Computed values

PBEsol+U predicts that the (100) surface of NaCoF3 (Pnma) (5.6 Å film) (remark: not the ground state) has a CBM depth below vacuum of 3.18 eV.